Calculated properties

[r2SCANh] MnTiO4 in Cmmm: atomic volume = 10 Å3/atom
[r2SCAN] Sc5O in #15: E_form = -1.0 eV atom⁻¹
[r2SCAN] ZrGa2Al in #123: calculated bandgap energy = 0.0 eV
[r2SCAN+rVV10] CaMgCl4 in #10, (10-1) surface: surface energy = 0.4 J m-2
[r2SCAN] RaAl4 in #139: charge-current spin polarization Pj (majority spin positive) = 0.00 %, minimum plasma frequency over all directions = 2.03 eV, maximum directional plasma frequency ωp,max = 4.11 eV, resistivity × mean free path (ρλ) = 29.8 10⁻¹⁶ Ω m², resistivity–mean free path product along the most favorable axis = 22.8 10⁻¹⁶ Ω m², resistivity times electron mean free path along the axis where the product is largest = 78.0 10⁻¹⁶ Ω m²
[r2SCAN] Na2BiNbO6 in #146, Cu_i center: Cu binding energy (one added atom) = 0.14 eV, ΔV_rel(Cu_i) = 20.1 Å³, change in total cell magnetisation on addition of one copper atom = 1 μ_B
[r2SCAN+rVV10] Sr4Mg2WTeO12 in R-3: E_form = -2.9 eV atom⁻¹
[r2SCAN] LaTa3O9 in #62: net magnetization = 0.0 μB per atom